Calculated properties

crystal, system, functional, Bader charge of the Sr atom (defect charge +3) [e], Bader charge of the Sr atom (defect charge -1) [e]
corundum-type Ga2O3, Sr_Ga center, r2SCAN, 1.60, 1.55